We ran r2SCAN-D4//ωB97X-D3(BJ) on the gas-phase dissociative ionization e⁻ + SiH2F(NsBu2) → SiH2F⁺ + NsBu2 + 2 e⁻ (remark: not checked against measurements) and found that its thermodynamic energy threshold E_thr at 0 K is 12.05 eV.
We ran HSE06 on r2SCAN geometries on 3C-SiC (F-43m) with Al on 3.12% of the C sites (1.5×10²¹ cm⁻³) (periodic array of neutral dopants, at the undoped r2SCAN lattice, no spin-orbit coupling) (remark: not checked against measurements) and found that its band velocity relative to the undoped band's (corrected for the array's band folding, valence band, at the level that one hole per dopant would reach) is 0.94, its fraction of spectral weight preserved in the unfolded valence band at the energy that one hole per impurity atom would reach is 67 %, its share of the band on Al (valence band, at the level that one hole per dopant would reach) is 0.6 % and its share of the band on the replaced atom before doping (valence band, at the level that one hole per dopant would reach) is 2.3 %.
When interstitial Fe in α-quartz SiO2 (P3221) (charge +2, spin 2, about C1 symmetry, nucleus: O with 2 Si at 1.67 Å and 1 Fe at 2.01 Å, 2.01 Å from the atom with the most spin, mean of 2 alike) is calculated with r2SCAN on HSE06 geometries (remark: in a test radical the isotropic part was over 25% off the all-electron value), the ¹⁷O isotropic hyperfine coupling constant is -8.25 MHz and the ¹⁷O axial hyperfine parameter b with A∥ = a + 2b is -1.79 MHz.
We ran HSE06 + Boltzmann transport with a constant mean free path on LaOs4B4 (P42/n) (r2SCAN structure) (remark: the same calculation in r2SCAN missed its lab check) and found that its Hall carrier concentration n_H at 295 K (from the magnitude of the mean R_H) is 1.18 ×10²² cm⁻³ and its carrier Hall mobility normalised to a mean free path of 1 nm at 295 K is 2.55 cm2/V·s.
When the reaction HI* + O* → OH* + I* on W(110) is calculated with rev-vdW-DF2, the I–H distance in the transition state, breaking bond is 1.77 Å, the d_TS(H-O), forming bond is 1.65 Å, the imaginary frequency of the transition state (magnitude, rigid slab) is 511 cm⁻¹, the net Bader charge on the adsorbate in the activated complex is -1.07 e and the change in forward activation energy on including zero-point energy is -0.03 eV.
We ran r2SCAN on As_C at the (111) CTB in C (#227) (charge state +1) and found that its Q_Bader(As), site nearest the fault plane is 1.69 e, its nearest-neighbor distance of As on the site nearest the fault plane is 1.766 Å, its Bader charge on As in the bulk-like region far from the fault is 1.72 e and its shortest interatomic distance to As at a site far from the fault is 1.763 Å.
When 2H-phase WSe₂ (P63/mmc) with 3.12% Ta-for-W substitution (dopant concentration 5.0×10²⁰ cm⁻³) (layered bulk crystal, periodic neutral dopants, pristine r2SCAN+rVV10 cell, no SOC) is calculated with r2SCAN on r2SCAN+rVV10 geometries (remark: not checked against measurements), the hole–dopant scattering potential (rms matrix element × cell volume) for states 0.95 Å⁻¹ apart and 0.27 eV from the band edge is 44 eV Å³.
We ran HSE06 at r2SCAN's lattice on the B–Hf complex (B_Si–Hf_Si) in beta-Si₃N₄ (charge 0, C1 but nearly Cs symmetry, local vibrational mode: the 3rd highest of 3, mostly of atoms other than the defect's B, in a phonon gap) (remark: its lab check passed, but had no case like this; may lie within the host's longitudinal optical band) and found that its ν_harm is 760 cm⁻¹.
When a free-standing Hf₀.₅Zr₀.₅O₂ slab (parent phase: monoclinic P21/c, orientation: (110), cation layers: 5) (interleaved Hf and Zr atomic planes, adsorbate-free) is calculated with HSE06 on r2SCAN+rVV10 geometries (remark: this method missed its lab check; the k-mesh can miss a band edge), the bulk-referenced IP of the surface with the higher vacuum energy is 6.91 eV and the bulk-referenced IP of the surface with the lower vacuum energy is 6.82 eV.
When the initial uptake of RuO4 after the inhibitor butylphosphonic acid (100 Pa; a full layer wherever it stays) on bare Ru(0001) vs. methylated amorphous SiO₂ standing in for SiOCH, σ(Si-CH₃) = 2.8 nm⁻², σ(OH) = 1.4 nm⁻² (precursor supplied at 10 Pa) is calculated with transition-state theory on rev-vdW-DF2//r2SCAN+rVV10 (no better than guessing on published processes) (remark: this method missed its lab check on sticking probabilities; first steps on ideal surfaces, not a film's selectivity; one patch of a glass that a learned potential made; the slab may have a lower form; this approach missed its lab check on selectivity; uptake on Ru(0001) may be too low; uptake on SiOCH may be too low), the log10 of the Ru(0001)/SiOCH uptake rate ratio at 150 °C is 1.0 and the log10 of the Ru(0001)/SiOCH uptake rate ratio at 250 °C is 0.6.
We ran HSE06 on Mo at an interstitial site (Moᵢ) in Si (charge +1, spin 1/2, about C3v symmetry, nucleus: Si with 4 Si at 2.34 to 2.35 Å, 4.83 Å from the atom with the most spin) (remark: sensitive to the k-mesh; rough, as it's sensitive to the k-mesh; the isotropic part lacks core polarization) and found that its smallest-magnitude principal value of the ²⁹Si hyperfine tensor is -32.3 MHz, its median-magnitude eigenvalue of A(²⁹Si) is -32.3 MHz and its ²⁹Si A-tensor eigenvalue of greatest magnitude is -57.5 MHz.
We ran CCSD(T)//PBE0-D3(BJ) on the gas-phase reaction Si(OMe)3(OtBu) → Si(OMe)2(OtBu) + OMe (remark: not checked against measurements) and found that its ΔH_diss(298 K) of the bond is 526.6 kJ/mol.
We ran HSE06 on r2SCAN+rVV10 geometries on α-PbO2-type TiO2 with 2 Si for Ti in 8 formula units (one quasi-random cell, stress-free) (remark: the same calculation in r2SCAN+rVV10 missed its lab check; these methods wrongly put other TiO2 phases below rutile; the α-PbO2-type cell's phonons weren't tested) and found that its total energy with respect to the rutile phase is 2.9 meV per formula unit.
We ran rev-vdW-DF2 on AlHCp adsorbed on Al/Co-terminated CoAl(110) and found that its longest C–C bond in the adsorbed species is 1.53 Å and its d(Al–H) in the adsorbate is 2.03 Å.
When Ti-substituted Pca2₁ ZrO₂, 6.25% of cation sites ((111) thin film, in-plane biaxial strain -1%, one Zr₃₀Ti₂O₆₄ quasirandom supercell, homogeneous ferroelectric switching with the path passing through the tetragonal polymorph) is calculated with LDA (remark: not checked against measurements), the energy barrier to polarisation reversal, ΔE_b is 38.3 meV per formula unit, the energy of the polarization-reversed state with respect to the starting state, for a fixed dopant arrangement is 0.6 meV per formula unit and the P_sp (half the switching charge along c) is 59.3 μC cm⁻².
When reacted W(CO)6 (split into C5O5W (on Al and Ni) and CO (on Ni)) on bare, unpassivated (110) NiAl (adsorbed at a surface density of 1.08 × 10¹⁴ per cm²) is calculated with r2SCAN on r2SCAN+rVV10 geometries (remark: other products may be lower), the surface work function in the presence of the adsorbate is 5.17 eV.
When polar orthorhombic (Pca2_1) HfO₂, Si on 6.25% of cation sites, uncompensated O vacancies on 1.56% of O sites (no applied stress, random alloy modelled by one Hf₃₀Si₂O₆₃ SQS, single-domain, axis convention: 1 the longest axis, 3 parallel to P on the fluorite-referenced branch) is calculated with r2SCAN+rVV10 (remark: not checked against measurements), the piezoelectric stress constant e33 is -1.73 C m⁻², the piezoelectric stress constant e31 is -1.87 C m⁻², the piezoelectric stress constant e32 is -1.27 C m⁻², the piezoelectric stress constant e15 is -0.42 C m⁻² and the piezoelectric stress constant e24 is 0.84 C m⁻².
We ran collision-limit rate theory on r2SCAN-D4//ωB97X-D3(BJ) on the gas-phase ligand exchange Ni(CH2CHCH2)Cp + Al(CH3)2Cl → NiCpCl + Al(CH2CHCH2)(CH3)2 (remark: not checked against measurements; no saddle was found, and the real rate may be far lower; one step's saddle wasn't found in DFT; needs a change of spin, so may be far slower) and found that its triplet-channel upper bound on log₁₀[k_∞(100 °C)/(cm³ molecule⁻¹ s⁻¹)] is -25.2, its triplet-channel upper bound on log₁₀[k_∞(200 °C)/(cm³ molecule⁻¹ s⁻¹)] is -21.7, its triplet-channel upper bound on log₁₀[k_∞(300 °C)/(cm³ molecule⁻¹ s⁻¹)] is -19.3 and its triplet-channel upper bound on log₁₀[k_∞(400 °C)/(cm³ molecule⁻¹ s⁻¹)] is -17.7.
We ran detailed balance with unit sticking on r2SCAN+rVV10//rev-vdW-DF2 on adsorbed cyclo[C(CH₂CH₃)(SiI₃)CHCHCHCH] on the Si-terminated NiSi₂(111) surface (remark: the same calculation in rev-vdW-DF2 missed its lab check on binding energies) and found that its log10 of the rate constant for desorption in s⁻¹ at 200 °C is 7.6, its log10 of the rate constant for desorption in s⁻¹ at 300 °C is 9.7 and its log10 of the rate constant for desorption in s⁻¹ at 400 °C is 11.2.
When an N atom (bonded to 2 C and Si, and to Co of the surface) of intact adsorbed SiMe3(NMe2) on pristine cobalt (0001) substrate (adsorbed at a surface density of 1.19 × 10¹⁴ per cm²) is calculated with r2SCAN+rVV10, the interatomic distance between bonded N and C atoms is 1.48 Å, the interatomic distance between bonded N and Si atoms is 1.81 Å, the d(N–Co_surf) is 2.24 Å and the height relative to the topmost heavy atom of the surface before adsorption is 2.6 Å.
When the (103)[010] symmetric tilt grain boundary in C11b WSi2 is calculated with RPBE (remark: not checked against measurements), the work of separation, W_sep is 3.61 J m⁻².
When the gas-phase dissociation MoCp(CO)3 → Mo(CO)3 + Cp is calculated with B2GP-PLYP-D3(BJ)//ωB97X-D3(BJ) (remark: not checked against measurements), the bond dissociation energy (BDE) at 0 K is 4.05 eV.
We ran ωB97X-D3(BJ) on the gas-phase silylation TiI4 + Si2Cl6 → Ti(SiCl3)I3 + SiCl3I and found that its length of the newly formed Ti–Si bond in the first product is 2.49 Å, its Ti–Si Mayer bond order in the first product (new bond) is 0.90, its first product's Hirshfeld charge on titanium is 0.17 e, its length of the newly formed Si–I bond in the second product is 2.39 Å, its Mayer bond index for the Si-I bond formed in the second product is 1.24 and its q_Hirshfeld(Si) in product 2 is 0.29 e.
When one impact of a neutral 25 eV Ar atom on pristine copper (111) surface (normally incident on a substrate at 0 K, aimed 0.1 Å off the center of the widest hollow among the outermost atoms, along a line 1.36 and 1.47 Å from two top-layer copper atoms, depths from the outermost substrate atom, negative on the vacuum side) is calculated with r2SCAN molecular dynamics (remark: one trajectory, not a mean), the kinetic energy of the impinging particle at a simulation time of 1.2 fs is 25.03 eV, the kinetic energy of the impinging particle at a simulation time of 7.1 fs is 24.93 eV, the kinetic energy of the impinging particle at a simulation time of 13 fs is 24.55 eV, the kinetic energy of the impinging particle at a simulation time of 19.1 fs is 22.97 eV, the kinetic energy of the impinging particle at a simulation time of 25.5 fs is 17.30 eV and the kinetic energy of the impinging particle at a simulation time of 30.1 fs is 9.92 eV.